Calculated properties

At the r2SCAN meta-GGA level, monoclinic Zr₂IrGe (P2₁/m, no. 11) shows a plasma frequency of 3.85 eV, a rms Fermi velocity of 3.59 ×10⁵ m/s, a resistivity times mean free path of 13.6 ×10⁻¹⁶ Ω m², a lowest plasma frequency of 3.14 eV, a highest plasma frequency of 4.34 eV and a resistivity times mean free path along best axis of 12.2 ×10⁻¹⁶ Ω m².
At the r2SCAN meta-GGA level, tetragonal Sr₂ZnRhO₆ (I4/m, no. 87) shows a field gradient Vzz (Sr) of -4.11 ×10²¹ V/m², a field gradient's asymmetry (Sr) of 0.00, a quadrupole coupling size (Sr) of 30.3 MHz, a highest NQR line (Sr) of 5.05 MHz, a field gradient Vzz (Zn) of 1.38 ×10²¹ V/m² and a field gradient's asymmetry (Zn) of 0.00.
According to r2SCAN + SOC, cubic Ba₃AsCl₃ (Pm-3m, no. 221) has a r2SCAN gap with the coupling of 1.17 eV.
At the r2SCAN shifted to the HSE06 gap level, Li2SiO3 (Cmc21) shows an onset of direct absorption at 1 per μm of 7.82 eV, a calculated onset above band gap of 0.64 eV, an onset of direct absorption at 10 per μm of 8.52 eV, a direct absorption at 589 nm of 0.00 per μm and an efficiency of an ideal solar cell 0.5 μm thick by direct absorption of 0.0 %.
At the r2SCAN meta-GGA level, monoclinic In₂Ge₂O₇ shows an elastic constant (C44) of 70.5 GPa, an elastic constant (C55) of 59.7 GPa, an elastic constant (C66) of 50.4 GPa, an elastic constant (C15) of 13.1 GPa, an elastic constant (C25) of 24.9 GPa and an elastic constant (C35) of 6.4 GPa.
According to r2SCAN+U, triclinic CaNiP₂O₇ (P-1, no. 2) has a gap slope with pressure of 30.4 meV/GPa, a calculated gap slope with log volume of -2.72 eV, a log moment slope with log volume of -0.01 and a hydrostatic bulk modulus of 89.4 GPa.
According to HSE06 hybrid DFT, BaSnTe2 (P21/c) has a calculated band gap of 1.88 eV.
At the r2SCAN + SOC level, cubic MoFeSb (F-43m, no. 216) shows an orbital moments (spins along a, Mo) of -0.025 μB and an orbital moments (spins along a, Fe) of 0.006 μB.
At the HSE06 hybrid DFT level, orthorhombic Cs₃(BF₄)F₂ (Cmc2₁, no. 36) shows a calculated band gap of 6.75 eV.
At the r2SCAN meta-GGA level, tetragonal Sc₃Rh₂Ga (P4/mmm, no. 123) shows a mean Bader basin volume (Sc) of 10.7 Å³, a mean Bader basin volume (Rh) of 24.0 Å³ and a mean Bader basin volume (Ga) of 23.6 Å³.
At the HSE06 hybrid DFT level, BaTiSi2O7 (C2) shows a calculated band gap of 4.27 eV.
At the r2SCAN meta-GGA level, tetragonal HfTa₄Fe₅ (P4/mmm, no. 123) shows a magnetisation of 0.33 T and a spin polarisation at Fermi level of 67 %.
According to r2SCAN meta-GGA, monoclinic La₃Ni₂Au₄ (C2/m, no. 12) has a mean Bader basin volume (La) of 21.7 Å³, a mean Bader basin volume (Ni) of 17.8 Å³ and a mean Bader basin volume (Au) of 26.3 Å³.
According to r2SCAN meta-GGA, orthorhombic Sr₈Si₁₁ (Imm2, no. 44) has a bulk modulus of 49 GPa.
According to r2SCAN+rVV10, tetragonal Cs₄USe₄ (I-42m, no. 121) has a band centre from the valence band top (filled shells, Se 4p) of -1.34 eV.
At the r2SCAN+U level, orthorhombic Sr₂CrO₄Cl (Pbcm, no. 57) shows a bulk modulus of 54 GPa.